Q: What does DFT (r2SCAN) give for an extra Mo atom in amorphous TiSi2O6 (charge +2, mean over cells) (remark: not checked against measurements; a learned potential made the glass)?
A: The diffusion barrier for 10 Å of travel starting at the global-minimum site is 2.42 eV.